First-principles data

1. adlayer of cod on Al/Cu-terminated θ-CuAl2(101), 1.88 nm² cell, cod: 1,5-cyclooctadiene: RPBE//rev-vdW-DF2 (remark: not checked against measurements; the surface itself rearranges; a forced packing, past saturation) mean adsorption energy per adsorbate (negative if bound) (3.7 per nm²) 1.54 eV
2. amorphous SiO$_2$ with 1.4 free OH groups per nm², one impact of a neutral 5 eV Cl atom, 0 K slab, normal-incidence trajectory whose line lies 0.34 Å from O 0.6 Å under the top and 1.46 Å from Si 1.2 Å under the top: r²SCAN molecular dynamics (remark: the total energy wasn't well conserved; one trajectory, not a mean; a learned potential made the glass) kinetic energy of the atoms that stay (at the run's end, after 247 fs) 2.16 eV, gain in potential energy (at the run's end, after 247 fs) 1.32 eV, energy carried off by the damping that stands for the surrounding solid (at the run's end, after 247 fs) 1.66 eV
3. amorphous 5:1:6 indium-gallium-zinc oxide, In atom (bonded to 6 O at 2.07 to 2.31 Å), pristine, quenched model 6: HSE06 on r²SCAN geometries (remark: such values missed their lab check, which had only other elements; a learned potential made the glass) quadrupole coupling C_Q of ¹¹⁵In -213 MHz
4. TiN(111), with a full layer of NH in the places of the next N, Cl atom (in BCl2; bonded to B; accepting 2 H bonds from N; one of 2 alike) of the adsorbed product of the step N-H* + BCl3 → N-BCl2* + HCl, coverage 1.08 per nm²: r²SCAN on r²SCAN+rVV10 geometries (remark: an idealized termination; the product may have lower forms; the hole is probably overscreened in this small cell) Bader charge of Cl (with the core hole, counting its charge) -0.05 e, adsorbate's gain of Bader electrons with the core hole (which overstates the charge transfer) 0.45
5. RuCp2 adsorbed on bare β-Mo2N(001), molecular adsorption, coverage 0.69 nm⁻²: r²SCAN+rVV10 (remark: partly dissociated, with a bond stretched by over 18%; the surface is metastable, as it has a lower form) work function change on adsorption -0.27 eV
6. amorphous oxide of In and Ga in the atomic ratio 3:1, O atom (bonded to 3 In; 3.92 Å from the defect) at an O vacancy with one H 3.2 Å away (charge -1; as H on metal; the missing O was bonded to 4 In; the metals nearest to the vacant site are In at 1.8 Å, In at 1.8 Å, In at 2.4 Å, In at 3.8 Å and In at 3.8 Å): LAK on r²SCAN geometries (remark: such values missed their lab check; a learned potential made the glass; metals trap two of the electrons, and in HSE06 such forms are almost never as stable as charge +1) quadrupole coupling C_Q of ¹⁷O 2.78 MHz
7. reaction Rh(cod)(Cp)* → Rh(cod)* + (Cp)* on Rh(211) precovered with 1.1 (Cp) per nm², 1.78 nm² cell, cod: 1,5-cyclooctadiene: r²SCAN+rVV10//rev-vdW-DF2 (remark: the same calculation in rev-vdW-DF2 missed its lab check on clean surfaces' barriers; the slab's lower magnetic state isn't used) energy of the transition state relative to the gas-phase reactant -3.00 eV, energy of the transition state less that on the clean surface, both relative to the gas 0.46 eV
8. W$_2$N in I4$_1$/amd, tetragonal, Mn interstitial migration: PBEsol on r²SCAN geometries (remark: not checked against measurements; the host's order may not be its lowest) migration barrier (in all three dimensions) 0.93 eV, solution energy at the highest saddle (against bulk Mn) 5.59 eV
9. amorphous 2:3:1 indium-gallium-zinc oxide, O atom (bonded to 2 Ga and 1 Zn; 1.89 Å from the defect) at interstitial H (charge +1; as a hydroxyl; nearest metals Ga at 2.4 Å, In at 2.5 Å, Ga at 2.5 Å, Ga at 2.8 Å and Ga at 3.0 Å): HSE06 on r²SCAN geometries (remark: such values missed their lab check; a learned potential made the glass; includes a lasting rearrangement of the glass) quadrupole coupling C_Q of ¹⁷O 4.24 MHz
10. reaction Hf(HN(CH3)2)(N(CH3)2)2(NH2)* → Hf(N(CH3)2)2(NH2)* + HN(CH3)2* on Hf/N-terminated HfN(100): rev-vdW-DF2 (remark: this method puts whole depositions too far uphill) reaction energy (each species adsorbed separately) -0.03 eV
11. a regular Si atom (as a self-trapping site) near the interface of monoclinic HfO2(001) on amorphous SiO2, 0.6 Å into the amorphous SiO2 from interface 1, at a site bonded to 4 O: r²SCAN (remark: one site in one model; the carrier is trapped on other atoms nearby; involves a charge at which the stack's own anions bond to each other; the same calculation in HSE06 missed its lab check) effective correlation energy U (charge +1) 0.04 eV
12. rearranged form of bare monoclinic HfO2(001), then modified (O replaced by 2 Cl: 5.7 per nm²), recoil ejection of HfCl from the surface, kick along the outward normal to the group HfCl as a whole, which has 2 Hf-O and 3 Hf-Cl bonds to the surface and whose Hf lies 2.26 Å below the highest atom, 1.06 nm² cell at 0 K: r²SCAN (remark: not checked against measurements) frozen-atom removal energy (to take neutral HfCl far away with every atom frozen) 17.61 eV
13. Bi in R$\bar{3}$m, rhombohedral, cleavage fracture on (11$\bar{2}$0) planes, A7 structure, cut along a stepped path in a 7.85 Å by 8.69 Å in-plane supercell, 108° between the cell vectors: RPBE on rescaled r²SCAN geometries (remark: not checked against measurements; may depend on the slab's thickness) relaxed work of separation (both faces together, for the lowest structure found in r2SCAN) 0.504 J/m²
14. amorphous Ga-Zn oxide (Ga:Zn = 2:1), O atom (bonded to 2 Ga and 1 Zn at 1.81 to 1.95 Å) (the higher in coupling of 2 such), defect-free, quenched sample 7: r²SCAN (remark: such values missed their lab check; a learned potential made the glass) quadrupole coupling C_Q of ¹⁷O 5.52 MHz, field-gradient asymmetry η 0.52
15. As on Si's site near the interface of Si4O5N2 on Si(001), 1.6 Å into the amorphous Si4O5N2 from interface 2, at a site bonded to 1 N + 3 O: TASK (remark: one site in one model; shallow levels aren't counted; includes a wider rearrangement of the stack) stable charge with the Fermi level at the VBM of Si 1 e, stable charge with the Fermi level at the CBM of Si -1 e
16. metathesis reaction AlH$_2$Cl + SiH$_4$ → AlH$_3$ + SiH$_3$Cl in the gas phase: ωB97M-V//ωB97X-D3(BJ) Eckart tunneling factor at the highest transition state (100 °C) 1, Eckart tunneling factor at the highest transition state (200 °C) 1, Eckart tunneling factor at the highest transition state (300 °C) 1, Eckart tunneling factor at the highest transition state (400 °C) 1
17. amorphous In-Ga oxide (In:Ga = 2:1), O atom (bonded to 3 In; 2.61 Å from the defect) at an O vacancy with one H 4.1 Å away (charge -1; as H on metal; the missing O was bonded to 1 In and 2 Ga; the metals nearest to the vacant site are In at 1.6 Å, In at 1.6 Å, In at 2.9 Å, In at 3.2 Å and Ga at 3.5 Å): r²SCAN (remark: such values missed their lab check; a learned potential made the glass; metals trap two of the electrons, and in HSE06 such forms are almost never as stable as charge +1) quadrupole coupling C_Q of ¹⁷O 4.21 MHz, field-gradient asymmetry η 0.68
18. amorphous Ga-Zn oxide (Ga:Zn = 1:1), Zn atom (bonded to 4 O at 1.90 to 2.11 Å), defect-free, quenched sample 6: r²SCAN (remark: such values missed their lab check; a learned potential made the glass) quadrupole coupling C_Q of ⁶⁷Zn -26.5 MHz, field-gradient asymmetry η 0.50
19. Ni-for-Si substitutional defect at the coincidence heterointerface between C54 TiSi$_2$(001) and two stacked graphene sheets, solute density 1 per 0.59 nm², commensurate at 1:4 surface cells, rotated through 0.1°, graphene lattice strained by -2.8% and -3.4%, axes labelled so a < b < c: RPBE+D4 (remark: not checked against measurements; an idealized interface, with no sites tried inside the graphene) segregation energy from a substitutional site in bulk TiSi2 (negative if bound) (most stable site) -2.23 eV
20. chlorine transfer from adsorbed SiCl$_2$F to the Si-terminated HfSi(210) surface (b < c < a setting) to form adsorbed SiClF: harmonic transition-state theory on optB88-vdW//rev-vdW-DF2 (remark: the same calculation in rev-vdW-DF2 missed its lab check on barriers) log10 of the forward rate constant in s⁻¹ (200 °C) 12.0, log10 of the forward rate constant in s⁻¹ (300 °C) 12.2, log10 of the forward rate constant in s⁻¹ (400 °C) 12.3, log10 of the backward rate constant in s⁻¹ (300 °C, per site at unit coverages) 11.0
21. the aqueous oxidation of the Ga-P bond of Ga(OH)2(H2O)-PH2 (a cluster model of GaP) by HO2⁻, 3 further explicit waters, etchant at 1 mol/L, multistep oxidation: ωB97M-V/C-PCM//B3LYP-D4 (remark: this method missed its lab check; includes the metal's uptake of water; the metal may hold too few waters) Gibbs energy of the intermediate relative to the separated reactants (with the bond whole and no new group other than water on the metal after the oxidant has split, 25 °C) -385.7 kJ/mol, Gibbs energy of the second transition state relative to the separated reactants (Ga-P breaks and 2 H transfers, 25 °C) -342.4 kJ/mol
22. wurtzite GaN in P63mc, Cd on Ga's site next to interstitial F, in its lowest form at each charge: HSE (remark: the pair may not be bound; not checked against measurements) relaxation volume (charge -2, Fermi level at the valence band top) 17.1 Å³, relaxation volume (charge -2, Fermi level at the conduction band bottom) 4.9 Å³, slope of the formation energy with tensile biaxial strain in the (001) plane (charge -2, Fermi level at the valence band top) -294 meV/%, slope of the formation energy with tensile strain under uniaxial stress along [100] (charge -2, Fermi level at the valence band top, minimum over orientations) -107 meV/%, slope of the formation energy with tensile strain under uniaxial stress along [100] (charge -2, Fermi level at the valence band top, maximum over orientations) -96 meV/%
23. diamond cubic Si in Fd$\bar{3}$m, cubic, Ga–Cr complex (Ga$_\text{Si}$–Cr$_\text{i}$), charge +1, spin 2, about Cs symmetry, nucleus: Si with 4 Si at 2.33 to 2.42 Å and 1 Cr at 2.52 Å, 2.52 Å from the atom with the most spin, mean of 2 alike: DD-PBE0 on HSE06 geometries net spin on the atom (in its Voronoi cell) 0.073 electrons
24. B1 MgO, Mg-site Ge (GeMg), N↑ − N↓ equivalent to 1 μB at q = +1 and 0 μB at q = 0: r²SCAN + one-dimensional multiphonon theory with HSE06 coupling (remark: one charge is never the lowest (negative U); other routes probably dominate; such values missed their lab check badly, and real capture can be far faster) direct multiphonon capture cross-section at 300 K (hole capture at charge 0) 4.2e-22 cm²